First-principles data

Crystal & Symmetry & Case & Theory & Remark & Result \\
\hline
the gas-phase reaction Bi(NEtMe)3 → Bi(NEtMe)2 + NEtMe & - & - & ωB97M(2)//PBE0-D3(BJ) & not checked against measurements & bond dissociation enthalpy, ΔH_298 197.6 kJ/mol \\
Al3Sc & Pm-3m & (211) surface, outer planes as cut: AlSc/Al2/AlSc/Al2 at depths of 0.0/0.8/1.7/2.5 Å & r2SCAN+rVV10//rev-vdW-DF2 & not checked against measurements & specific surface energy (at mid-range chemical potentials) 1.70 J/m2 \\
H₂O(ad) + O(ad) → 2 OH(ad) on (110)-oriented W & - & - & harmonic transition-state theory on optB88-vdW//rev-vdW-DF2 & the same calculation in rev-vdW-DF2 missed its lab check on barriers & log10(k_rev/s⁻¹) at 300 °C, per site at unit coverages 10.0 \\
beta-Si3N4 & P63/m & Sn on Si's site, charge -1, spin 1/2, about Cs symmetry, nucleus: Sn with 4 N at 2.03 to 2.11 Å, part of the defect and with the most spin & HSE & this charge is never the stable one & local spin population from Voronoi analysis 0.407 electrons; s-orbital spin population in the atom's PAW sphere 0.231 electrons; atomic p spin population ρp (PAW sphere) 0.075 electrons; Nd↑ − Nd↓ in the atom's PAW sphere 0.029 electrons; f component of the site's PAW-sphere spin magnetisation 0.020 electrons \\
methylated a-SiO₂ (SiOCH model) with 2.8 Si-CH₃ and 1.4 OH per nm² & - & bis(ethylcyclopentadienyl)ruthenium adsorbed on a full inhibitor layer of bis(dimethylamino)dimethylsilane (bound by SiMe2(NMe2)2 + H* → SiC4H12N* + C2H7N; 0.7 per nm²), 1.45 nm² surface unit cell & HSE06-D3(BJ)//r2SCAN+rVV10 & not checked against measurements; one patch of a glass that a learned potential made; the slab may have a lower form & adsorption energy for molecular (undissociated) adsorption, negative if favorable -0.87 eV \\
clean Ru(0001) & - & Si atom (bonded to H and 3 C) of intact adsorbed SiHMe3, adsorbed at a surface density of 0.99 × 10¹⁴ per cm² & r2SCAN ΔSCF on r2SCAN+rVV10 geometries & its lab check passed, but had no case like this; at best metastable, as a reacted form is lower & Si 2p3/2 XPS peak position on a Fermi-referenced binding-energy scale calibrated with one measured line 100.15 eV \\
oxygen vacancy with incorporated hydrogen near the interface between amorphous Al₂O₃ and the amorphous InGa₃Zn₂O₈ beneath it & - & 4.9 Å into the a-InGa₃Zn₂O₈ from interface 1 & HSE & one site in one model; a lower structure may be missing; the passivant doesn't stay bonded at the defect; not checked against measurements & dissociation energy for release of a free H atom, defect charge q = +2 in both initial and final states 2.42 eV \\
neutral Ta atom interacting with a neutral Re atom in vacuum & - & lowest-lying state found, measured from the free-atom dissociation limit & scalar-relativistic PBE0 & not checked against measurements & energy relative to the separated atoms at R = 0.45 Å 7235.6 eV; energy relative to the separated atoms at R = 0.5 Å 5082.3 eV; energy relative to the separated atoms at R = 0.6 Å 2569.1 eV; energy relative to the separated atoms at R = 0.7 Å 1381.0 eV; energy relative to the separated atoms at R = 0.8 Å 776.9 eV; energy relative to the separated atoms at R = 0.9 Å 447.9 eV \\
L12 Ni₃Ge & - & - & RPBE + Boltzmann transport with electron-phonon scattering & the same calculation in r2SCAN missed its lab check & phonon-limited electrical resistivity at 295 K 41.2 micro-ohm cm; phonon-limited electron mean free path at 295 K, calculated as ρλ divided by the phonon-limited resistivity 7.14 nm \\
monoclinic HfO₂ & - & O–O complex (Oᵢ–Oᵢ), charge -1, spin 1/2, about C1 symmetry, nucleus: O with 1 O at 2.01 Å and 3 Hf at 2.08 to 2.25 Å, 2.01 Å from the atom with the most spin & HSE & this charge is never the stable one & ¹⁷O isotropic hyperfine coupling constant -52.6 MHz; oxygen-17 anisotropic hyperfine constant b, defined by A∥ = a + 2b -69.2 MHz; oxygen-17 quadrupole coupling constant (QCC) -4.41 MHz; EFG asymmetry parameter η 0.35; local spin population from Voronoi analysis 0.409 electrons; s-orbital spin population in the atom's PAW sphere 0.009 electrons \\
4H-SiC & - & Mg–vacancy complex (Mg_Si–Va_C), 4H polytype, charge +1, spin 1/2, on the hexagonal site of Si and the quasi-cubic site of C, about C1 symmetry, nucleus: C with 4 Si at 1.88 to 1.89 Å, 2.91 Å from the atom with the most spin, the 2nd highest in isotropic coupling's size of 3 such & HSE & - & ¹³C isotropic hyperfine parameter a_iso 12.3 MHz; axial component b of the carbon-13 hyperfine tensor (A∥ = a + 2b) 5.02 MHz; local spin population from Voronoi analysis 0.045 electrons; s-orbital spin population in the atom's PAW sphere 0.003 electrons; atomic p spin population ρp (PAW sphere) 0.027 electrons \\
TiO₂ in the rutile structure with Ti partially replaced by Al and Ta (1 and 1, respectively, in 8 formula units) & - & lowest-energy configuration found, (001) film under +2% biaxial strain, space group Cm, ideal rutile axes with a ≤ b & GGA-PBEsol & not checked against measurements & unit-cell dimension a 4.684 Å; cell parameter along the b axis 4.684 Å; unit-cell dimension c 2.917 Å; V/Z 32.00 Å3; largest deviation of α, β or γ from 90° 0.2 degrees \\
amorphous InGaZnO₄ (a-InGaZnO₄) & - & O atom (bonded to 1 In, 1 Ga and 1 Zn; to 1 In, 1 Ga and 2 Zn without the defect; 1.74 Å from the defect) at an O vacancy (charge +2; the missing O was bonded to 2 Ga and 1 Zn; nearest metals Zn at 1.8 Å, Ga at 2.2 Å, Ga at 2.3 Å, Zn at 2.9 Å and Zn at 3.4 Å) & LAK on r2SCAN geometries & such values missed their lab check; a learned potential made the glass & ¹⁷O QCC (C_Q) 4.37 MHz \\
pristine MgO (100) facet & - & surface O atom (bonded to 5 Mg, and to C of the adsorbate; 0.3 Å above the adsorbate-free surface's top heavy atom) beside intact adsorbed HCOOH, adsorbed at a surface density of 0.71 × 10¹⁴ per cm² & PBEsol ΔSCF on r2SCAN+rVV10 geometries & at best metastable, as a reacted form is lower & O 1s BE (vs. E_vac of the adsorbate-free surface, one-point calibration to experiment) 535.82 eV; O 1s chemical shift referenced to the substrate's own O 1s line 1.78 eV \\
zinc-blende BN & - & F dopant on a N site (F_N) & r2SCAN with HSE06 band edges & such peaks were too low in GaN & PL band maximum ħω_max for radiative capture of a VBM hole in charge state +1 3.65 eV \\
an adlayer of atomic H on Ni-terminated δ-Ni2Si(100) (axes b < a < c) & - & 1.05 nm² cell & RPBE//rev-vdW-DF2 & not checked against measurements; the surface itself rearranges; at best metastable in rev-vdW-DF2 & average formation energy per adsorbate with respect to H₂ gas, 23.9 adsorbates/nm² 0.25 eV \\
single F-for-O substitution in an amorphous oxide with cation composition In:Ga:Zn = 5:1:3 & - & oxygen position formerly bound to gallium (1.79 Å), zinc (1.88 Å) and indium (2.10 Å) & HSE06 (relaxed in HSE06) & a learned potential made the glass; not checked against measurements; one site in one model & O vacancy filling energy relative to ½F₂ (q = 0 empty, q = +1 filled, EF at the CBM, negative if exothermic) -4.45 eV; O vacancy filling energy relative to ½F₂ (q = +2 empty, q = +1 filled, EF at the CBM, negative if exothermic) -3.91 eV \\
gaseous CH2C≡CH & - & name: propargyl radical & binary-encounter-Bethe (BEB) theory on Hartree-Fock orbitals with an ωB97M-V threshold & not checked against measurements & electron energy E_max at peak ionization cross section 72 eV \\
reaction 7 AlH3(N(CH3)3)(g) + TiCl4(g) → Al3Ti(s) + 4 AlH2Cl(g) + 7 N(CH3)3(g) + 13/2 H2(g) & - & - & r2SCAN+rVV10//rev-vdW-DF2 & this method missed its lab check, putting depositions too far uphill & reaction energy (electronic) 3.11 eV; ΔG_rxn (200 °C, each gas at 1 bar) -3.41 eV; ΔG_rxn (300 °C, each gas at 1 bar) -4.64 eV; ΔG_rxn (400 °C, each gas at 1 bar) -5.88 eV \\
Zr in place of one Ni atom 4.2 Å below the Al/Ni-terminated NiAl(110) surface & - & - & RPBE on rescaled rev-vdW-DF2 geometries & the same calculation in rev-vdW-DF2 missed its lab check on pure metals & substitution energy of Zr for Ni relative to solid Zr and ferromagnetic bulk Ni 2.33 eV \\
Al_Hf–V_O complex at the head-to-tail 90° (011) domain wall in orthorhombic Pca21 HfO₂ & - & a twin that exchanges b and c, by the operation (a,c,b), charge +1, defect at (0, 0, 0) and (0.25, -0.25, -0.25) of the non-polar parent's cell, 3-fold O site, one defect per 74 Å² of wall & r2SCAN+rVV10 & not checked against measurements; the periodic cell distorts the wall's potential step; the wall slides freely from some places; uncorrected for its images' field, which can attract the wall & trapping energy of the defect at the domain wall, positive if attractive 0.877 eV \\
amorphous indium gallium oxide with an atomic In:Ga ratio of 3:1 & - & O atom (neighbours Ga at 1.83 Å (which has 4 O), In at 2.09 Å (5 O), In at 2.15 Å (5 O); 3.02 Å from the defect) at an O vacancy (charge 0; the missing O was bonded to 3 In and 1 Ga; nearest metals Ga at 1.5 Å, In at 1.8 Å, In at 2.4 Å, In at 3.3 Å and Ga at 3.3 Å) & HSE06 ΔSCF on r2SCAN geometries & not checked against measurements; a learned potential made the glass & oxygen 1s core-level binding energy minus its mean value in the film without defects -0.26 eV \\
BCl₃(ads) on bare monoclinic-phase ZrO₂(1̄11) & - & adsorbed as the whole molecule, 0.75 per square nanometre & r2SCAN+rVV10 & - & E_def,surf 1.19 eV; distortion energy of the adsorbate, E_dist,ads 2.36 eV; adsorbate-surface interaction energy relative to the deformed fragments -6.42 eV; E_ads,nl (nonlocal dispersion part of the adsorption energy) -0.41 eV; ΔZPE_ads 0.03 eV; highest harmonic ν̃ of the adsorbate 1178 cm⁻¹ \\
amorphous gallium zinc oxide with an atomic Ga:Zn ratio of 2:1 & - & Ga atom (bonded to 4 O and 1 H; to 4 O without the defect; 1.78 Å from the defect) at an O vacancy holding two H (charge +2; as one H on metal and a hydroxyl; the missing O was bonded to 3 Ga; nearest metals Ga at 1.6 Å, Ga at 2.0 Å, Ga at 2.7 Å, Ga at 3.4 Å and Ga at 3.4 Å) & r²SCAN & not checked against measurements; a learned potential made the glass; includes a lasting rearrangement of the glass; without the cell's charged background, about 0.2 eV higher per unit of positive charge; with the core hole its sign may differ & Ga 1s XPS binding energy shift (initial-state approximation) referenced to the mean of all Ga sites in the defect-free film 0.53 eV; initial-state chemical shift of the Ga 1s XPS binding energy from the same atom's defect-free value 0.26 eV \\